Simulation summary

r2SCAN+D4 predicts that the (11-2) surface of NbS2I2 (space group C2/m) has a γ_surf of 0.2 J m⁻².
r2SCAN+rVV10 predicts that the (13-41) surface of KBa4Sr3Bi3Te3 (space group R3) has a γ_surf of 0.6 J m⁻².
r2SCAN+rVV10 predicts that the (0001) face of hexagonal AlTe (space group P6_3/mmc) has a γ_surf of 0.1 J m⁻².
r2SCAN+rVV10 predicts that the (010) surface of Mg2CdTeSe2 (space group Cmc21) has a γ_surf of 0.5 J m⁻².
r2SCAN+rVV10 predicts that the (012) face of monoclinic Pd2(SeO3)(TeO3) (space group Pm) (remark: may be polar) has a γ_surf of 0.8 J m⁻².
r2SCAN+U+rVV10 predicts that the (13-1) surface of CsMoReO7 (space group Cc) (remark: perhaps lowered by a distortion) has a γ_surf of 0.5 J m⁻².
r2SCAN meta-GGA gives the (1-10) face of triclinic AgBi2TaO4(TeO3)2 (space group P-1) a γ_surf of 0.4 J m⁻².
r2SCAN meta-GGA gives the (100) surface of Ag2HgSiSe2S2 (space group C2) a γ_surf of 0.3 J m⁻².
r2SCAN meta-GGA gives the (0001) face of rhombohedral Tl2SrO2 (space group R-3m) a γ_surf of 0.0 J m⁻².
r2SCAN+rVV10 gives the (010) face of monoclinic OsAsSe (space group P2_1/c) a γ_surf of 1.6 J m⁻².
r2SCAN+rVV10 predicts that the (110) face of monoclinic Ag2CdSnSe2S2 (space group C2) has a γ_surf of 0.5 J m⁻².
r2SCAN+U+rVV10 predicts that the (010) face of monoclinic Cu13O7 (space group C2/m) (remark: may be polar) has a γ_surf of 1.0 J m⁻².
r2SCAN meta-GGA predicts that the (10-11) surface of Pb5Ir3O14 (space group R-3m) has a γ_surf of 0.9 J m⁻².
r2SCAN meta-GGA gives the (211) surface of Sc5MgCu4 (space group P4/m) a γ_surf of 1.4 J m⁻².
r2SCAN meta-GGA predicts that the (2-1-12) face of trigonal Ni6Co2O9 (space group P-31m) has a γ_surf of 1.2 J m⁻².
r2SCAN meta-GGA gives the (10-1) face of monoclinic V7Mn6Fe2 (space group P2/m) a γ_surf of 2.1 J m⁻².